{"compound": "wurtzite AlN alloyed with Sc at 33.3% of the cation sites", "system": "(0001) thin film under -2% biaxial strain, one quasirandom Al32Sc16N48 supercell", "method": "r2SCAN+rVV10", "effective coordination number of Al": 4.0, "mean bond length of Al [Å]": 1.893, "effective coordination number of Sc": 4.0, "mean bond length of Sc [Å]": 2.057, "effective coordination number of N": 3.8, "mean bond length of N [Å]": 1.931}
{"compound": "Al-doped, O-deficient tetragonal ZrO2 (P42/nmc) with Al on 6.25% of cation sites and compensating vacancies on 1.56% of O sites", "system": "fully relaxed Zr30Al2O63 supercell, one special quasi-random structure", "method": "r2SCAN+rVV10", "effective coordination number of Al": 4.0, "mean bond length of Al [Å]": 1.825, "effective coordination number of Zr": 6.5, "mean bond length of Zr [Å]": 2.144, "effective coordination number of O": 3.1, "mean bond length of O [Å]": 2.115}
{"compound": "planar-constrained hexagonal h-Al0.67Sc0.33N with 8.33% of the cations replaced by La", "system": "on a wurtzite-phase (0001) template at +1% epitaxial strain, single quasirandom Al28Sc16La4N48 supercell", "method": "r2SCAN+rVV10", "effective coordination number of Al": 3.6, "mean bond length of Al [Å]": 1.885, "effective coordination number of Sc": 4.2, "mean bond length of Sc [Å]": 2.066, "effective coordination number of La": 4.4, "mean bond length of La [Å]": 2.296}
{"compound": "wurtzite AlN alloyed with Gd at 25% of the cation sites", "system": "fully relaxed Al36Gd12N48 supercell, one special quasi-random structure", "method": "r2SCAN+rVV10", "effective coordination number of Al": 3.9, "mean bond length of Al [Å]": 1.915, "effective coordination number of Gd": 4.1, "mean bond length of Gd [Å]": 2.255, "effective coordination number of N": 3.4, "mean bond length of N [Å]": 1.943}
{"compound": "zinc-blende Al0.67Sc0.33N doped with 6.25% Ca on the cation sublattice and compensated by 2.08% vacancies on the N sublattice", "system": "fully relaxed Al29Sc16Ca3N47 supercell, one special quasi-random structure", "method": "r2SCAN+rVV10", "effective coordination number of Al": 3.9, "mean bond length of Al [Å]": 1.906, "effective coordination number of Sc": 3.9, "mean bond length of Sc [Å]": 2.077, "effective coordination number of Ca": 3.7, "mean bond length of Ca [Å]": 2.270}
{"compound": "ZB AlN containing 16.7% zinc and 8.33% vanadium (cation basis)", "system": "fully relaxed Al36Zn8V4N48 supercell, one special quasi-random structure", "method": "r2SCAN+rVV10", "effective coordination number of Al": 3.9, "mean bond length of Al [Å]": 1.886, "effective coordination number of V": 3.9, "mean bond length of V [Å]": 1.819, "effective coordination number of Zn": 3.7, "mean bond length of Zn [Å]": 2.005}
{"compound": "Hf0.5Zr0.5O2:Al,Nb (12.5 and 12.5 cat%, respectively) in the monoclinic P21/c phase", "system": "fully relaxed Hf12Zr12Al4Nb4O64 supercell, one special quasi-random structure", "method": "r2SCAN+rVV10", "effective coordination number of Al": 5.2, "mean bond length of Al [Å]": 1.922, "effective coordination number of Hf": 6.6, "mean bond length of Hf [Å]": 2.118, "effective coordination number of Zr": 6.5, "mean bond length of Zr [Å]": 2.121}
{"compound": "wurtzite AlN co-doped with Mg (16.7% of cation sites) and Hf (16.7% of cation sites)", "system": "(0001) thin film under -2% biaxial strain, one quasirandom Al32Mg8Hf8N48 supercell", "method": "r2SCAN+rVV10", "effective coordination number of Al": 3.9, "mean bond length of Al [Å]": 1.887, "effective coordination number of Mg": 3.9, "mean bond length of Mg [Å]": 2.040, "effective coordination number of Hf": 3.9, "mean bond length of Hf [Å]": 2.027}
{"compound": "layered hexagonal (held flat) AlN with Mg on 8.33% of the cation sites and Zr on 8.33% of the cation sites", "system": "stress-free, one quasi-random Al40Mg4Zr4N48 cell", "method": "r2SCAN+rVV10", "effective coordination number of Al": 4.5, "mean bond length of Al [Å]": 1.952, "effective coordination number of Mg": 4.9, "mean bond length of Mg [Å]": 2.083, "effective coordination number of Zr": 4.8, "mean bond length of Zr [Å]": 2.088}
{"compound": "polar orthorhombic (Pca21) Hf0.5Zr0.5O2 with Al on 6.25% of the cation sites and compensating vacancies on 1.56% of the O sites", "system": "(001) film at +1% biaxial strain, one quasi-random Hf15Zr15Al2O63 cell", "method": "r2SCAN+rVV10", "effective coordination number of Al": 4.9, "mean bond length of Al [Å]": 1.898, "effective coordination number of Hf": 6.5, "mean bond length of Hf [Å]": 2.129, "effective coordination number of Zr": 6.4, "mean bond length of Zr [Å]": 2.139}
{"compound": "polar orthorhombic (Pca21) HfO2 with Al on 6.25% of the cation sites and compensating vacancies on 1.56% of the O sites", "system": "(001) film at -2% biaxial strain, one quasi-random Hf30Al2O63 cell", "method": "r2SCAN+rVV10", "effective coordination number of Al": 5.3, "mean bond length of Al [Å]": 1.913, "effective coordination number of Hf": 6.7, "mean bond length of Hf [Å]": 2.111, "effective coordination number of O": 3.4, "mean bond length of O [Å]": 2.095}
{"compound": "zincblende AlN with 66.7% Sc cation substitution", "system": "fully relaxed Sc32Al16N48 supercell, one special quasi-random structure", "method": "r2SCAN+rVV10", "effective coordination number of Al": 4.0, "mean bond length of Al [Å]": 1.931, "effective coordination number of Sc": 4.0, "mean bond length of Sc [Å]": 2.089, "effective coordination number of N": 3.8, "mean bond length of N [Å]": 2.021}